Relaxed structures from a DFT study of the reaction Rh(acac)3* → Rh(CH3C(O)CHC(CH2)O)(acac)2* + H* on Rh(111) precovered with 11.4 Al per nm²

They can include metastable forms and reference structures, such as a clean host or a free molecule. Learned potentials proposed many of the starting structures, and made any amorphous part.

A slab (Al18Rh100), relaxed in rev-vdW-DF2 with the first 50 atoms held:
118
Lattice="13.4753 0 0 -6.7377 11.67 0 0 0 30" pbc="T T F"
Rh 0 1.556 6
Rh 2.695 1.556 6
Rh 5.39 1.556 6
Rh 8.085 1.556 6
Rh 10.78 1.556 6
Rh -1.347 3.89 6
Rh 1.348 3.89 6
Rh 4.043 3.89 6
Rh 6.738 3.89 6
Rh 9.433 3.89 6
Rh -2.695 6.224 6
Rh 0 6.224 6
Rh 2.695 6.224 6
Rh 5.39 6.224 6
Rh 8.085 6.224 6
Rh -4.043 8.558 6
Rh -1.347 8.558 6
Rh 1.348 8.558 6
Rh 4.043 8.558 6
Rh 6.738 8.558 6
Rh -5.39 10.892 6
Rh -2.695 10.892 6
Rh 0 10.892 6
Rh 2.695 10.892 6
Rh 5.39 10.892 6
Rh 1.348 0.778 8.2
Rh 4.043 0.778 8.2
Rh 6.738 0.778 8.2
Rh 9.433 0.778 8.2
Rh 12.128 0.778 8.2
Rh 0 3.112 8.2
Rh 2.695 3.112 8.2
Rh 5.39 3.112 8.2
Rh 8.085 3.112 8.2
Rh 10.78 3.112 8.2
Rh -1.347 5.446 8.2
Rh 1.348 5.446 8.2
Rh 4.043 5.446 8.2
Rh 6.738 5.446 8.2
Rh 9.433 5.446 8.2
Rh -2.695 7.78 8.2
Rh 0 7.78 8.2
Rh 2.695 7.78 8.2
Rh 5.39 7.78 8.2
Rh 8.085 7.78 8.2
Rh -4.043 10.114 8.2
Rh -1.347 10.114 8.2
Rh 1.348 10.114 8.2
Rh 4.043 10.114 8.2
Rh 6.738 10.114 8.2
Rh 4.05 2.33 10.344
Rh 9.425 6.995 10.347
Rh 0.006 0.001 10.369
Rh 2.696 0 10.357
Rh 5.401 0.004 10.361
Rh 10.773 0.004 10.354
Rh -1.343 2.336 10.358
Rh 1.343 2.33 10.37
Rh 6.74 2.334 10.379
Rh 9.432 2.332 10.364
Rh -0.001 4.67 10.394
Rh 2.696 4.672 10.369
Rh 5.393 4.664 10.354
Rh 8.085 4.666 10.373
Rh 10.777 4.67 10.352
Rh -1.348 7.009 10.356
Rh 1.351 6.999 10.354
Rh 4.052 6.996 10.373
Rh 6.741 7 10.368
Rh -5.391 9.338 10.369
Rh -2.691 9.337 10.357
Rh -0.001 9.332 10.369
Rh 2.689 9.341 10.351
Rh 5.398 9.334 10.366
Rh 1.349 11.667 10.376
Rh 0.002 1.565 12.635
Rh 2.685 1.56 12.56
Rh 8.09 1.559 12.632
Rh 10.807 1.569 12.59
Rh -1.374 3.896 12.627
Rh 1.338 3.895 12.641
Rh 4.04 3.899 12.56
Rh 6.722 3.913 12.616
Rh 9.44 3.913 12.59
Rh -2.699 6.232 12.554
Rh 2.691 6.219 12.628
Rh 5.394 6.223 12.629
Rh -0.009 6.251 12.625
Rh 8.076 6.255 12.64
Rh -1.378 8.545 12.601
Rh 1.353 8.529 12.585
Rh 4.052 8.547 12.566
Rh -4.052 8.563 12.571
Rh 6.731 8.557 12.636
Rh -2.708 10.885 12.556
Rh -0.011 10.871 12.642
Rh 2.721 10.877 12.649
Rh 5.406 10.896 12.56
Rh 5.362 1.559 12.661
Rh -5.38 10.892 12.698
Al 10.999 0.05 14.572
Al 1.47 0.886 14.62
Al 6.687 2.402 14.611
Al 3.786 2.485 14.572
Al 9.647 2.465 14.574
Al -0.111 3.114 14.598
Al 8.062 4.757 14.579
Al 4.1 5.304 14.594
Al 1.335 5.541 14.591
Al -1.484 5.571 14.569
Al -3.921 7.101 14.559
Al 5.338 7.757 14.594
Al -0.039 9.013 14.568
Al 2.759 9.1 14.566
Al -3.785 9.94 14.598
Al 6.633 10.152 14.614
Al -1.486 11.551 14.602
Al 1.371 11.633 14.614
